Calculated properties

r2SCAN+rVV10 gives ThGe(100) on a Lu₂Si₂O₇(010) substrate (remark: this method failed a lab check: work of separation) a separation work of 1.57 J/m².
r2SCAN+rVV10 gives CaIn₂P₂(10-10) on a CsAu(110) substrate a separation work of 0.57 J/m², a minimum interfacial distance of 2.75 Å and an interface dipole Δ of 1.57 eV.
r2SCAN+rVV10 gives CaGeN₂(001) on a Cu₂ZnGeS₄(001) substrate a separation work of 1.29 J/m², a minimum interfacial distance of 1.87 Å and an interface dipole Δ of -0.98 eV.
r2SCAN+rVV10 gives AuSn(10-11) on an AlAs(110) substrate (remark: this method failed a lab check: work of separation) a separation work of 1.03 J/m².
r2SCAN+rVV10 gives AgGaTe₂(101) on a CdSnAs₂(101) substrate, coincidence cell 2 a separation work of 0.65 J/m², a minimum distance across the interface of 2.41 Å and an interface dipole Δ of -0.10 eV.
r2SCAN+rVV10 gives NiB(111) on a Sb₂S₃(101) substrate (remark: this method failed a lab check: work of separation) a separation work of 0.97 J/m².
r2SCAN+rVV10 gives HfS₂(0001) on a SrSb₂O₆(11-20) substrate a separation work of 0.28 J/m², a minimum interfacial distance of 2.90 Å and an interface dipole Δ of -0.12 eV.
r2SCAN+rVV10 predicts that IrO₂(110) on a WSi₂(001) substrate has a separation work of 4.20 J/m², a minimum interfacial distance of 1.64 Å and a junction contact potential of 1.49 eV.
r2SCAN+rVV10 predicts that F-43m AlAs(111)A on Pnma BiF3(101) has a separation work of 1.45 J/m², a minimum interfacial distance of 1.72 Å and an interface dipole Δ of 0.10 eV.
r2SCAN+rVV10 gives tetragonal YSi₂(001) on a ZrPtGe(100) substrate a separation work of 3.94 J/m², a minimum interfacial distance of 2.45 Å and a junction contact potential of 0.80 eV.
r2SCAN+rVV10 gives Nb₅B₆(010) on a HoRh(110) substrate a separation work of 3.46 J/m², a minimum interfacial distance of 2.59 Å and a junction contact potential of 0.19 eV.
r2SCAN+rVV10 predicts that Ni₃Sn₄(20-1) on a LaNbO₄(010) substrate (remark: this method failed a lab check: work of separation) has a separation work of 0.70 J/m².
r2SCAN+rVV10 predicts that a Pb(001)/zinc blende-type SiC(110) stack (remark: this method failed its lab check) has an ideal work of separation (W_sep) of 1.35 J/m², a min(W_sep, 2γ_metal) of 0.93 J/m² and a contact angle of 0 degrees. In experiments on Pb on SiC, the work of adhesion is 0.025 J/m² (ceramic, 603 K, liquid metal, reaction-bonded SiC, sessile drop contact angle).
r2SCAN+rVV10 predicts that CdBr₂(0001) [4H polytype] on an InP(111)B substrate has a separation work of 0.24 J/m², a minimum interfacial distance of 3.29 Å and an interface dipole Δ of -0.36 eV.
r2SCAN+rVV10 predicts that Rh(111) on Ti2N(111) (anti-rutile structure) (remark: this method failed its lab check) has an ideal work of separation (W_sep) of 4.38 J/m², a min(W_sep, 2γ_metal) of 4.38 J/m² and a contact angle of 50 degrees.
r2SCAN+rVV10 predicts that SrHfO₃(001) on a trigonal Si₃N₄(10-10) substrate has a separation work of 3.56 J/m², a minimum interfacial distance of 1.66 Å and an interface dipole Δ of -3.12 eV.
r2SCAN+rVV10 predicts that hexagonal BN(0001) on a MgO(100) substrate has a separation work of 0.40 J/m², a minimum interfacial distance of 2.90 Å and an interface dipole Δ of -0.13 eV.
r2SCAN+rVV10 gives Bi₄Se₃(0001) on a RbNdO₂(0001) substrate (remark: this method failed a lab check: work of separation) a separation work of 0.34 J/m².
r2SCAN+rVV10 predicts that Mg₂NF(001) on a NaI(100) substrate has a separation work of 0.32 J/m², a minimum interfacial distance of 2.34 Å and an interface dipole Δ of -0.12 eV.
r2SCAN+rVV10 gives a Ni(111)/Ti-terminated Ti₂AlC(0001) stack (remark: this method failed its lab check) an ideal work of separation (W_sep) of 5.26 J/m² and a min(W_sep, 2γ_metal) of 4.94 J/m².
r2SCAN+rVV10 predicts that PdGa(110) on a rhombohedral GeTe(11-20) substrate (remark: this method failed a lab check: work of separation) has a separation work of 1.56 J/m².
r2SCAN+rVV10 gives P-3m1 TiS2(0001) on R-3m RbTbS2(0001) a separation work of 0.45 J/m², a minimum interfacial distance of 3.21 Å and an interface dipole Δ of 3.99 eV.
r2SCAN+rVV10 gives ZrH₂(101) on a Ni(100) substrate a separation work of 3.53 J/m², a minimum interfacial distance of 1.69 Å and a junction contact potential of -1.31 eV.
r2SCAN+rVV10 gives trigonal Si₃N₄(10-10) on a ZrGeTe₄(010) substrate a separation work of 0.59 J/m², a minimum interfacial distance of 2.03 Å and an interface dipole Δ of 0.69 eV.